elemental silicon (Si), Ru interstitial, charge 0, spin 1, about Td symmetry, nucleus: Si with 4 Si at 2.36 Å, 6.08 Å from the atom with the most spin, mean of 24 alike by DD-PBE0 on HSE06 geometries (remark: the isotropic part lacks core polarization) → Fermi-contact hyperfine coupling a for silicon-29 -1.11 MHz, silicon-29 dipolar hyperfine coupling constant (A∥ − A_iso)/2 -0.35 MHz